DFT results

According to a photodiode's simulation (drift-diffusion, with HSE06's gap and carriers and r2SCAN+rVV10's spectrum), Ag4BaTe3 (P4/mmm) has a photodiode bandwidth of 5.332 GHz, a bandwidth-efficiency product of 5.33 GHz, a saturation current density of 759.9 A/cm² and a quantum efficiency at 850 nm of 100 %. At the a photodiode's simulation (drift-diffusion, with HSE06's gap and AMSET on r2SCAN's bands) level, GaGeO3 (Cc) (wavelength: 193, thickness: 2000, diameter: 50, bias: 3, gap: HSE06, bands: semilocal) shows a photodiode bandwidth of 0.32 GHz, a quantum efficiency at 193 nm of 100 %, a bandwidth-efficiency product of 0.32 GHz and a saturation current density of 22.7 A/cm². At the a photodiode's simulation (drift-diffusion, with HSE06's gap and AMSET on r2SCAN's bands) level, GaLaTe2 (P21/m) shows a photodiode bandwidth of 14.90 GHz, a bandwidth-efficiency product of 14.90 GHz and a saturation current density of 2887.9 A/cm². At the a photodiode's simulation (drift-diffusion, with HSE06's gap and AMSET on r2SCAN's bands) level, Bi4(P2Se6)3 (P21/c) shows a photodiode bandwidth of 0.15 GHz, a bandwidth-efficiency product of 0.15 GHz, a saturation current density of 20.8 A/cm² and a quantum efficiency at 355 nm of 100 %. According to a photodiode's simulation (drift-diffusion, with HSE06's gap and AMSET on r2SCAN's bands), BaZn2O3 (Immm) has a photodiode bandwidth of 3.95 GHz, a bandwidth-efficiency product of 3.95 GHz, a saturation current density of 612.3 A/cm² and a quantum efficiency at 193 nm of 100 %. According to a photodiode's simulation (drift-diffusion, with HSE06's gap and carriers and r2SCAN+rVV10's spectrum), InSiTe3 (P-31m) has a photodiode bandwidth of 5.79 GHz, a bandwidth-efficiency product of 0.88 GHz, a saturation current density of 1195.1 A/cm² and a quantum efficiency at 980 nm of 15 %. According to a photodiode's simulation (drift-diffusion, with HSE06's gap and AMSET on r2SCAN's bands), Br5Cs2Sb (I4mm) (wavelength: 200, thickness: 2000, diameter: 80, bias: 5, gap: HSE06, bands: semilocal) has a photodiode bandwidth of 0.26 GHz, a quantum efficiency at 200 nm of 100 %, a bandwidth-efficiency product of 0.26 GHz and a saturation current density of 12.7 A/cm². According to a photodiode's simulation (drift-diffusion from r2SCAN and HSE06, with an input set by hand), Ag3NaO2 (Ibam) (wavelength: 355, thickness: 2000, diameter: 50, bias: 3, gap: HSE06, bands: semilocal, hole mobility: 1) (remark: with an input set by hand) has a photodiode bandwidth of 0.95 GHz, a quantum efficiency at 355 nm of 100 %, a bandwidth-efficiency product of 0.95 GHz and a saturation current density of 43.2 A/cm². According to a photodiode's simulation (drift-diffusion, with HSE06's gap and AMSET on r2SCAN's bands), magnesium telluride (MgTe) (F-43m) has a photodiode bandwidth of 7.14 GHz, a bandwidth-efficiency product of 7.14 GHz, a saturation current density of 279.1 A/cm² and a quantum efficiency at 193 nm of 100 %. At the a photodiode's simulation (drift-diffusion, with HSE06's gap and AMSET on r2SCAN's bands) level, LuO3Y (P63/mmc) (remark: for evenly absorbed light, since the calculation absorbs none) shows a photodiode bandwidth of 2.03 GHz and a saturation current density of 1524.4 A/cm². According to a photodiode's simulation (drift-diffusion, with HSE06's gap and AMSET on r2SCAN's bands), zincospiroffite (O8Te3Zn2) has a photodiode bandwidth of 0.88 GHz, a bandwidth-efficiency product of 0.88 GHz, a saturation current density of 147.3 A/cm² and a quantum efficiency at 248 nm of 100 %. According to a photodiode's simulation (drift-diffusion, with HSE06's gap and AMSET on r2SCAN+U's bands), Cu2MgO4 (I41/amd) (remark: for evenly absorbed light, since the calculation absorbs none) has a photodiode bandwidth of 0.33 GHz and a saturation current density of 58.0 A/cm². At the a photodiode's simulation (drift-diffusion, with HSE06's gap and AMSET on r2SCAN's bands) level, ZnSnSbP (Cc) shows a photodiode bandwidth of 8.55 GHz, a bandwidth-efficiency product of 8.55 GHz, a saturation current density of 1430.5 A/cm² and a quantum efficiency at 355 nm of 100 %. At the a photodiode's simulation (drift-diffusion, with HSE06's gap and AMSET on r2SCAN's bands) level, Zr3WN6 (Iba2) (wavelength: 430, thickness: 500, diameter: 20, bias: 1.2, gap: HSE06, bands: semilocal) shows a photodiode bandwidth of 5.77 GHz, a quantum efficiency at 430 nm of 99 %, a bandwidth-efficiency product of 5.72 GHz and a saturation current density of 7045.0 A/cm². According to a photodiode's simulation (drift-diffusion from r2SCAN and HSE06, with an input set by hand), AlGeO3 (P-31m) (wavelength: 213, thickness: 1200, diameter: 40, bias: 3, gap: HSE06, bands: semilocal, electron mobility: 60) (remark: with an input set by hand) has a photodiode bandwidth of 11.83 GHz, a quantum efficiency at 213 nm of 100 %, a bandwidth-efficiency product of 11.82 GHz and a saturation current density of 1332.5 A/cm². At the a photodiode's simulation (drift-diffusion, with HSE06's gap and AMSET on r2SCAN's bands) level, spinel silver orthomolybdate (remark: for evenly absorbed light, since the calculation absorbs none) shows a photodiode bandwidth of 0.22 GHz and a saturation current density of 47.8 A/cm². According to a photodiode's simulation (drift-diffusion from r2SCAN and HSE06, with an input set by hand), ZrSi2O6 (C2/c) (wavelength: 248, thickness: 2000, diameter: 50, bias: 3, gap: HSE06, bands: semilocal, hole mobility: 70) (remark: with an input set by hand; for evenly absorbed light, since the calculation absorbs none) has a photodiode bandwidth of 0.32 GHz and a saturation current density of 63.0 A/cm². At the a photodiode's simulation (drift-diffusion, with HSE06's gap and AMSET on r2SCAN's bands) level, InNaS2 (R-3m) (wavelength: 250, thickness: 2000, diameter: 50, bias: 3, gap: HSE06, bands: semilocal) shows a photodiode bandwidth of 2.48 GHz, a quantum efficiency at 250 nm of 100 %, a bandwidth-efficiency product of 2.48 GHz and a saturation current density of 163.9 A/cm². According to a photodiode's simulation (drift-diffusion, with HSE06's gap and AMSET on r2SCAN's bands), KC2N3 (P21/c) has a photodiode bandwidth of 0.01 GHz, a bandwidth-efficiency product of 0.01 GHz, a saturation current density of 0.5 A/cm² and a quantum efficiency at 193 nm of 100 %. According to a photodiode's simulation (drift-diffusion, with HSE06's gap and AMSET on r2SCAN's bands), BaCe2O6Sr (P21/m) has a photodiode bandwidth of 0.58 GHz, a bandwidth-efficiency product of 0.58 GHz, a saturation current density of 101.8 A/cm² and a quantum efficiency at 248 nm of 100 %. According to a photodiode's simulation (drift-diffusion from r2SCAN+rVV10 and HSE06, with an input set by hand), Si7Sn (P-43m) (wavelength: 580, thickness: 600, diameter: 10, bias: 0.5, gap: HSE06, bands: semilocal, shift: 0.28) (remark: with an input set by hand) has a photodiode bandwidth of 74.31 GHz, a quantum efficiency at 580 nm of 52 %, a bandwidth-efficiency product of 38.36 GHz and a saturation current density of 13641.5 A/cm². According to a photodiode's simulation (drift-diffusion from r2SCAN and HSE06, with an input set by hand), α-diboron trioxide (P3121) (wavelength: 248, thickness: 2000, diameter: 50, bias: 3, gap: HSE06, bands: semilocal, hole mobility: 0.31) (remark: with an input set by hand; for evenly absorbed light, since the calculation absorbs none) has a photodiode bandwidth of 0.05 GHz and a saturation current density of 7.8 A/cm². At the a photodiode's simulation (drift-diffusion, with HSE06's gap and AMSET on r2SCAN's bands) level, AgZn2AlTe4 (I-42m) shows a photodiode bandwidth of 14.65 GHz, a bandwidth-efficiency product of 14.65 GHz, a saturation current density of 657.5 A/cm² and a quantum efficiency at 355 nm of 100 %. At the a photodiode's simulation (drift-diffusion from r2SCAN+rVV10 and HSE06, with an input set by hand) level, Br5Ca4Sb (C2/m) (wavelength: 355, thickness: 2000, diameter: 80, bias: 5, gap: HSE06, bands: semilocal, electron mobility: 5, hole mobility: 2.6, permittivity: 10) (remark: with an input set by hand) shows a photodiode bandwidth of 0.36 GHz, a quantum efficiency at 355 nm of 100 %, a bandwidth-efficiency product of 0.36 GHz and a saturation current density of 23.8 A/cm². According to a photodiode's simulation (drift-diffusion, with HSE06's gap and AMSET on r2SCAN's bands), Rb2S (Pnma) has a photodiode bandwidth of 4.83 GHz, a bandwidth-efficiency product of 4.83 GHz, a saturation current density of 409.1 A/cm² and a quantum efficiency at 266 nm of 100 %. At the a photodiode's simulation (drift-diffusion, with HSE06's gap and AMSET on r2SCAN's bands) level, FeSbSe (P21/c) shows a photodiode bandwidth of 1.78 GHz, a bandwidth-efficiency product of 1.78 GHz, a saturation current density of 320.7 A/cm² and a quantum efficiency at 780 nm of 100 %. According to a photodiode's simulation (drift-diffusion, with HSE06's gap and carriers and r2SCAN's spectrum), PRuSe (P21/c) (remark: for evenly absorbed light, since the calculation absorbs none) has a photodiode bandwidth of 14.84 GHz and a saturation current density of 9057.9 A/cm². According to a photodiode's simulation (drift-diffusion, with HSE06's gap and AMSET on r2SCAN's bands), Ga-jadeite (GaNaO6Si2) (remark: for evenly absorbed light, since the calculation absorbs none) has a photodiode bandwidth of 0.52 GHz and a saturation current density of 118.6 A/cm². At the a photodiode's simulation (drift-diffusion, with HSE06's gap and AMSET on r2SCAN's bands) level, orthorhombic perovskite strontium zirconium trioxide (Pnma) (remark: for evenly absorbed light, since the calculation absorbs none) shows a photodiode bandwidth of 0.55 GHz and a saturation current density of 419.1 A/cm². According to a photodiode's simulation (drift-diffusion, with HSE06's gap and AMSET on r2SCAN's bands), B2CaO6Sr2 (C2/m) has a photodiode bandwidth of 1.582 GHz, a bandwidth-efficiency product of 0.05 GHz, a saturation current density of 799.7 A/cm² and a quantum efficiency at 213 nm of 3 %. At the a photodiode's simulation (drift-diffusion, with HSE06's gap and AMSET on r2SCAN's bands) level, osarsite (AsOsS) (remark: for evenly absorbed light, since the calculation absorbs none) shows a photodiode bandwidth of 2.75 GHz and a saturation current density of 1011.9 A/cm². At the a photodiode's simulation (drift-diffusion, with HSE06's gap and AMSET on r2SCAN's bands) level, thortveitite (Sc2Si2O7) (C2/m) (remark: for evenly absorbed light, since the calculation absorbs none) shows a photodiode bandwidth of 0.56 GHz and a saturation current density of 166.0 A/cm².